Ti substituting for Hf (next to 3 C and 3 N) in Hf2ZrCN2 in P3m1 (1 in 8) was studied in r²SCAN, where its N(E) within ~0.4 eV of E_F equals 0.281 states/eV per atom.

Within PBEsol, Al4 Ir2 Ni1 Ru1 in R-3m is found to have a N(E) within ~0.2 eV of E_F of 0.459 states/eV per atom.

a (010)-oriented Al1 Cu3 surface in P2_1/m (d_slab = 8.1 Å) was studied in r²SCAN (remark: doubtful), where its N(E) within ~0.2 eV of E_F equals 0.300 states/eV per atom.

Within MACE-MPA-0 (machine-learned potential), a neutral O interstitial in IrO2 in P42/mnm (24-atom cell, O-rich) is found to have a ΔE_f of 2.66 eV.

Within LDA, a (11-20)-oriented 9R-ZnS surface (d_slab = 5.6 Å) is found to have an average nearest-neighbour interatomic distance of 2.242 Å, a slab thickness between the outermost nuclei of 4.022 Å and a min. internuclear distance of 2.214 Å.

Within r²SCAN, the (110) surface of ScTaGe4 in F222 (4.4 Å film) (remark: doubtful: it includes the strain energy of another functional's geometry) is found to have a γ_surf of 1.11 J m-2.

a (10-10)-oriented Ba1 S3 Ta1 surface in P6_3/mmc (d_slab = 12.0 Å) was studied in PBE, where its work function equals 3.03 eV.

A freestanding sheet of Mo3 Te8 W1 was studied in HSE06, where its electron affinity χ equals 3.46 eV.

Within HSE03, a (001)-oriented Hf1 Pd1 Si1 surface in Pnma (d_slab = 15.2 Å) (remark: doubtful: the step to a band edge, which was taken from another method's bands, may not hold here) is found to have a work function of 3.88 eV.

Al substituting for Si (site 4 of 5) in Ta2W2Ge3Si5 in Pm (20% Al) was studied in WC, where its N(E) within ~0.4 eV of E_F equals 0.299 states/eV per atom.

Within r²SCAN, Hf1 O8 Ti2 Zr1 in I-4 (remark: doubtful: it includes the strain energy of another functional's geometry) is found to have an enthalpy of formation of -3.58 eV/atom.

Br1 H2 Li1 O1 in Cmcm was studied in B3LYP, where its calculated largest spacing between adjacent energy levels near the Fermi level equals 6.259 eV and its calculated gap between the highest occupied and lowest unoccupied levels equals 6.259 eV.

a (100)-oriented Ir1 O4 Ti1 surface in Cmmm (d_slab = 9.6 Å) was studied in MACE-MPA-0 (machine-learned potential), where its γ_surf equals 1.06 J m-2.

A neutral O(i) center in N5 Ti4 Zr1 in I4/m (30-atom supercell, referenced to the pure elements) was studied in LDA (remark: doubtful: it includes the strain energy of another functional's geometry), where its ΔE_f equals 0.60 eV.

A film, in (100) orientation, of As1 Mn2 (thickness: approx. 7 Å) was studied in PBE, where its N(E) within ~0.2 eV of E_F equals 0.706 states/eV per atom, its spin polarization P close to the Fermi level equals 0.18 % and its highest spin moment of any atom equals 2.901 Bohr magnetons.

Within MS2, a Pb(In) center in Al1 In1 O3 in R32 (1-in-8 replacement) (remark: doubtful: it includes the strain energy of another functional's geometry) is found to have an energy of substitution of 2.75 eV.